## Ba4I2STe [Imma]
HSE results
remark: doubtful: it includes the strain energy of another functional's geometry
ΔE relative to the P2/m configuration: 4.524 meV per atom

## ordered Hg0.6Zn0.4S [I-4m2], same cell size and shape as Cd3Zn2S5
HSE results
calculated minimum direct energy gap: 1.298 eV
median energy of optical excitations: 6.122 eV

## Sr3Al2Cd4 [C2/m], on the lattice of Sr3Al2Sn4
GGA-PBEsol results
average nearest-neighbor distance: 2.952 Å
mean Cd-site bond distance (CN = 3): 2.824 Å

## Ca3Ge4MgO12 [Pm]
HSE results
calculated energy gap: 4.14 eV

## Fe4SiTi3 [Im-3m], 15 GPa
GGA-PBEsol results
average volume per atom: 11.1 Å³/atom

## Mo3Pd5 [Pmm2]
HSE results
N(E) within ~0.2 eV of EF: 0.472 states/eV per atom

## orthorhombic tantalum(V) nitride, under uniaxial strain of -1.5% in the [100] direction
PET-OMAD-S (machine-learned potential) results
strain energy Es: 2.529 meV per atom
tension-positive uniaxial stress: -4.175 GPa

## CoMn2Si [F-43m]
PET-OMat-S (machine-learned potential) results
remark: doubtful: the cell is unstable against strain in DFT
polycrystalline shear modulus in the Voigt-Reuss-Hill approximation: 115.0 GPa
Young's modulus E in the Hill approximation: 291.9 GPa
stiffness matrix element C11: 314.6 GPa
stiffness matrix element C12: 159.4 GPa
stiffness matrix element C44: 149.7 GPa
ν (Hill average): 0.270

## HfCoGe [Pnma], +2.4% biaxial strain in the (001) plane
MACE-MPA-0 (machine-learned potential) results
average volume per atom: 15.7 Å³/atom

## AlCuHf4 [P4/mmm]
GGA-PBEsol results
N(E) within ~0.2 eV of EF: 0.831 states/eV per atom

## 1T'-TaTe2 [C2/m], at 4.5 GPa
rev-vdW-DF2 results
N(E) within ~0.2 eV of EF: 0.363 states/eV per atom

## ordered LaNiSn0.5Si0.5As [P4mm], ε_biax = +1% in the (001) plane
r²SCAN results
N(E) within ~0.2 eV of EF: 0.575 states/eV per atom
strain energy Es: 2.115 meV per atom
avg. in-plane stress (+ = tension): 1.489 GPa

## InSbTe3 [Cm]
PET-MAD-S 1.6 (machine-learned potential) results
remark: doubtful: it includes the strain energy of another functional's geometry
ΔE relative to the Cmc21 configuration: 1.619 meV per atom

## HfGeN2O [Cc]
GGA-PBEsol results
remark: doubtful
hole effective mass (harmonic mean over directions): 2.881 mₑ

## CuLiMgSSiTe3 [P1]
GGA-PBEsol results
onset of the high-absorption region (α ≥ 10/μm): 1.932 eV
R at 589 nm: 30.91 %
n(589 nm): 3.353
optical constant k at λ = 589 nm: 0.680
n(193 nm): 1.746
optical constant k at λ = 193 nm: 2.227

## Mn2Co3NiAu2N [Fmm2], -0.75% biaxial strain in the (001) plane
HSEsol results
net magnetic moment μ: 1.59 μ_B/atom

## Ir3Si [I4/mcm], ε_biax = -1% in the (110) plane
r²SCAN results
(110) out-of-plane strain: 0.865 %

## α-arsenic, ε_biax = -1.2% in the (0001) plane
rev-vdW-DF2 results
remark: without LO-TO splitting
ω_max(Γ): 241 cm^-1
expt.: unstrained As (R-3m): highest zone-centre phonon = 257 cm⁻¹ (A1g mode, crystalline As, Raman spectroscopy)

## LaYFe2CSi2 [Cm]
r²SCAN results
calculated energy gap: 0.00 eV

## RbKZnSe [F-43m]
AM05 results
ΔHf: -0.49 eV/atom

## Cu6TaTi2 [P6/mmm], 4.5 GPa
r²SCAN results
N(E) within ~0.2 eV of EF: 0.453 states/eV per atom

## Pd3V [P6_3/mmc]
PBEsol+SOC results
N(E) within ~0.2 eV of EF: 0.849 states/eV per atom
largest on-site spin moment: 0.975 μ_B
maximum magnitude of the site-projected orbital moment: 0.005 μ_B

## MgSiZn [P6_3/mmc]
HSEsol results
N(E) within ~0.2 eV of EF: 0.101 states/eV per atom

## CuGeMn2 [P4/mmm], parallel spin alignment
r²SCAN results
largest on-site spin moment: 3.327 μ_B